Computed values

At the RPBE//rev-vdW-DF2 level, the reaction Ti(N(CH3)2)3(Cp)* → Ti(N(CH3)2)2(Cp)* + N(CH3)2* on N/Ti-terminated TiN(100) shows a saddle-point energy with respect to the gaseous reactant of 2.94 eV.
According to ωB97M-V//r2SCAN+rVV10, the reaction O-Hf(C5H5)(NMe2)2* + H2O → O-Hf(C5H5)(NMe2)(OH)* + HNMe2 (co-reactant's ligand exchange; following O-H* + HfCp(NMe2)3 → O-Hf(C5H5)(NMe2)2* + HNMe2; the grafted Hf is bonded to one O and one OH of the surface) on La₂O₃ (0001) (hexagonal, hydroxylated, 10.0 OH/nm²) (1.20 nm² cell) (remark: not checked against measurements) has an adsorption energy prior to reaction, negative for binding of -0.78 eV and an energy change from separated reactants to products still adsorbed on the surface of -0.64 eV.
According to r2SCAN+rVV10, a full inhibitor layer of (dimethylamino)dimethyl(octyl)silane (bound by SiMe2(nOct)(NMe2) + H* → SiC10H23* + C2H7N) on methylated amorphous SiO₂ with 2.8 × 10¹⁴ Si-CH₃/cm² and 1.4 × 10¹⁴ OH/cm² (SiOCH model) (1.45 nm² cell, 0.7 molecules per nm²) (remark: one more molecule would fit; one patch of a glass that a learned potential made; the slab may have a lower form) has a slab HOMO energy vs. vacuum of -6.56 eV and a conduction-band edge of the slab with respect to the vacuum level of -1.23 eV.
According to r2SCAN-D4//ωB97X-D3(BJ), the dissociative attachment process e + BHFCl → F⁻ + BHCl in the gas phase (remark: not checked against measurements) has a 0 K thermochemical threshold energy of 3.77 eV.
At the ωB97M-V level, the gas-phase reaction Ir(iPr-amd)(chd) + NH3 → Ir(NH2)(chd) + HiPr-amd (chd: 1,3-cyclohexadiene, iPr-amd: N,N'-diisopropylacetamidinato) shows a modulus of the imaginary harmonic frequency of the transition structure of 633 cm-1, a RTS(N-H) for bond breaking of 1.485 angstrom, a RTS(Ir-N) for bond breaking of 2.290 angstrom, an internuclear distance of the partially formed N-H bond in the activated complex of 1.149 angstrom and an internuclear distance of the partially formed Ir-N bond in the activated complex of 2.132 angstrom.
According to r2SCAN, a pair made of aluminum substituting for hafnium and an interstitial hydrogen atom in HfO₂ (#29) (in its lowest form at each charge) (remark: not checked against measurements) has a minimum principal component of the elastic dipole tensor for q = 0 (positive = expansive) of -8.9 eV, a second-largest principal component of the elastic dipole tensor for charge state 0 (positive if the defect expands the lattice) of -3.3 eV and a maximum eigenvalue of the elastic dipole tensor Pij for q = 0 (positive = expansive) of 7.6 eV.
At the harmonic transition-state theory on rev-vdW-DF2 level, the reaction Rh(cod)(Cp)* → Rh(cyclo[CH2CH2CHCHCH2CHCHCH])(Cp)* + H* on Rh(111) precovered with 3.8 NH per nm² (1.57 nm² cell, cod: 1,5-cyclooctadiene) (remark: this method missed its lab check on clean surfaces' barriers; any barrier to entering the layer is left out; may be too fast, as any rise to the separated fragments isn't counted) shows a common logarithm of the reaction probability per surface collision from the gas phase at 300 °C, layer blocking not included of -0.7.
At the rev-vdW-DF2 on r2SCAN+rVV10 geometries level, single Pb atom on a freestanding h-BN sheet, one layer thick, with one N atom removed (remark: not checked against measurements) shows an Ea for penetration of the sheet from above, from the landing site of 6.38 eV and an energy barrier for penetration through the sheet from below, measured from the landing site of 6.38 eV.
At the PBE0-D3(BJ)/SMD//B3LYP-D4 level, hafnium–oxygen bond rupture by the combined action of HF and H₃O⁺ in water for the Hf(OH)₃–OSi(OH)₃ cluster representing hafnium silicate (3 further explicit waters, etchant at 1 mol/L, its parts already together, a path on which the metal first binds the new group) (remark: this method missed its lab check; includes the metal's uptake of water; the metal may hold too few waters; forms with a further bridge, which can be much lower, were left out) shows a G_rel of the product complex (25 °C, reference: infinitely separated reactants) of -83.1 kJ mol⁻¹.
At the DD-r2SCAN level, silicon substituting for hafnium in HfO₄Zr (#7) (an ordered alloy, in its lowest form at each charge) (remark: not checked against measurements) shows a relaxation volume at charge -1, Fermi level at the top of the valence band of 3.4 Å^3 and a trace of the relaxation volume tensor for q = -1, EF at the CBM of 1.2 Å^3.
According to PBEsol on HSE06 geometries, F on O's site in alpha-Al2O3 (R-3c) (charge 0, spin 1/2, about C2 symmetry, nucleus: F with 2 Al at 1.78 Å, part of the defect, 2.5 Å from the atom with the most spin) (remark: this charge is never the stable one; in a test radical the isotropic part was over 25% off the all-electron value) has a ¹⁹F isotropic hfc constant of 1898 MHz and an axial component b of the fluorine-19 hyperfine interaction (A∥ = a_iso + 2b) of 108 MHz.
At the r2SCAN+rVV10 level, wurtzite Al0.67Sc0.33N with Ca on 4.17% of the cation sites and O on 4.17% of the anion sites (stress-free, one quasi-random Al30Sc16Ca2N46O2 cell) (remark: not checked against measurements) shows a lattice constant a of 3.303 angstrom and a lattice parameter c of 4.952 angstrom.